($\bar{1}$11)-oriented monoclinic HfO$_{2}$ after surface hydroxylation (2.3 × 10¹⁴ terminal and 2.3 × 10¹⁴ bridging OH groups/cm²), surface O atom (bonded to 3 Hf, and to Si of the adsorbate; 1.3 Å below the adsorbate-free surface's top heavy atom) beside intact adsorbed trisilylamine, coverage 0.76 per nm² by r2SCAN+rVV10 -> O-Hf bond length (min) 2.16 Å, maximum bond distance r$_{max}$(O–Hf) 2.27 Å, O–Si bond length to the adsorbate 1.83 Å